## Ba2NF (R-3m, no. 166), under biaxial strain of +2.4% in the (0001) plane
PBEsol results
lowest zone-centre optic mode frequency (negative when imaginary): -42.06 1/cm

## AlNbO4 (P2/c, no. 13), under biaxial strain of -1% in the (100) plane
r2SCAN results
lowest zone-centre optic mode frequency (negative when imaginary): 158.2 1/cm
direction-averaged optical dielectric constant: 4.647
polarization-averaged long-wavelength refractive index: 2.156

## SnIn4Te7 (P-3m1, no. 164), in the SnSb4Te7 lattice
rVV10 results
lowest zone-centre optic mode frequency (negative when imaginary): -44.10 1/cm

## TlLaTe2 (R3m)
PET-MAD-S 1.6 (machine-learned potential) results
lowest zone-centre optic mode frequency (negative when imaginary): 35.16 1/cm
κl,avg (300 K): 0.447 W m-1 K-1
lattice contribution to the thermal conductivity normal to the c axis at 300 K: 0.530 W m-1 K-1
lattice thermal conductivity parallel to c (300 K): 0.280 W m-1 K-1
Tr(κL)/3 at 300 K with zero isotopic mass variance: 0.447 W m-1 K-1

## GeS2 (I-42d, no. 122)
PBEsol results
lowest zone-centre optic mode frequency (negative when imaginary): 89.13 1/cm

## RbCu3TeSe (P3m1)
MACE-MPA-0 (machine-learned potential) results
lowest zone-centre optic mode frequency (negative when imaginary): 45.39 1/cm

## KNaAl2Si2 (P4mm)
SevenNet-0 (machine-learned potential) results
lowest zone-centre optic mode frequency (negative when imaginary): 90.12 1/cm

## CdGeTeO6 (P312, no. 149)
SevenNet-l3i5 (machine-learned potential) results
lowest zone-centre optic mode frequency (negative when imaginary): 111.3 1/cm

## ordered In0.8Ga0.2As0.6Sb0.4 (R3m, no. 160), under biaxial strain of +1% in the (11-20) plane
SOGGA results
lowest zone-centre optic mode frequency (negative when imaginary): 26.25 1/cm

## ordered In0.8Ga0.2As (Imm2, no. 44), uniaxial [100] strain of -2%
r2SCAN results
lowest zone-centre optic mode frequency (negative when imaginary): 46.54 1/cm

## antiperovskite Ca3SnO, -4.5% [111] uniaxial strain, lateral dimensions fixed
rev-vdW-DF2 results
lowest zone-centre optic mode frequency (negative when imaginary): 115.9 1/cm

## SrTiPt2Sn (I-4m2)
r2SCAN results
lowest zone-centre optic mode frequency (negative when imaginary): 77.83 1/cm